First-principles data

Antisite zinc on the gallium sublattice adjacent to a tin atom occupying a gallium lattice site in InGaZnO₄ (IGZO) (space group #10) (Ga/Zn row ordering, q = 0) was studied in DFT-r2SCAN (remark: such values missed their lab check), where its initial-state O 1s core-level shift ΔE_B with respect to the perfect crystal for the atom at 1.3 Å from the defect centre equals 0.25 eV, its initial-state O 1s core-level shift ΔE_B with respect to the perfect crystal for the atom at 1.5 Å from the defect centre equals -0.01 eV, its initial-state E_B(defective) − E_B(pristine) for O 1s, averaged over 2 atoms 2.7 Å from the defect center equals -0.39 eV, its initial-state E_B(defective) − E_B(pristine) for O 1s, averaged over 2 atoms 2.8 Å from the defect center equals 0.35 eV, its initial-state O 1s core-level shift ΔE_B with respect to the perfect crystal for the atom at 3.3 Å from the defect centre equals -0.26 eV and its initial-state O 1s core-level shift ΔE_B with respect to the perfect crystal for the atom at 3.4 Å from the defect centre equals 0.39 eV.
An inhibitor layer of aniline (bound by aniline → C6H6N* + H*, opening a bond of the surface) on Si(100)-2×1 fully covered by H–Si–Si–OH dimers with the same orientation along the row (1.18 nm² supercell) was studied in r²SCAN+rVV10 (remark: this method missed its lab check on layers' densities and losses; this layer may not form), where its reaction energy per added molecule from 0 to 0.8 per nm² equals -0.87 eV, its reaction energy per added molecule from 0.8 to 1.7 per nm² equals -1.00 eV, its reaction energy per added molecule from 1.7 to 2.5 per nm² equals -0.62 eV and its reaction energy per added molecule from 2.5 to 3.4 per nm² equals 0.41 eV.
Within DFT-HSE06, a phosphorus atom occupying a hafnium lattice site in m-hafnia (q = -1, P displaced from the lattice site after relaxation) is found to have an interatomic distance between P and the 7th nearest of the oxygen atoms neighboring it or its starting position of 2.81 angstrom and a P–O bond-stretching force constant (7th closest O atom among the neighbours of P and of its original site) of -0.4 eV/Å².
An O atom (bonded to 2 In and 1 Ga; to 2 In, 1 Ga and 1 Zn without the defect; 2.26 Å from the defect) at an O vacancy holding two H (charge +2; as one H on metal and a hydroxyl; the missing O was bonded to 2 In, 1 Ga and 1 Zn; nearest metals Zn at 1.9 Å, In at 2.2 Å, Ga at 2.4 Å, In at 2.6 Å and Zn at 3.2 Å) in non-crystalline In–Ga–Zn oxide with [In]:[Ga]:[Zn] = 2:1:2 was studied in LAK on r²SCAN geometries (remark: such values missed their lab check; a learned potential made the glass), where its oxygen-17 quadrupolar coupling C_Q equals 4.55 MHz.